DFT results

LAK on r²SCAN geometries gives an O atom (bonded to 3 In and 1 Ga at 1.95 to 2.31 Å) in InGaZnO4 in the amorphous state (undefected host, quenched structure no. 1) (remark: such values missed their lab check; a learned potential made the glass) a nuclear quadrupole coupling constant C_Q of ¹⁷O of 2.24 MHz.